Computed values

r2SCAN+SOC predicts that tetragonal YSF has a undoped conductivity over relaxation time (900 K) of 0.00016 ×10¹⁸ per Ω m s.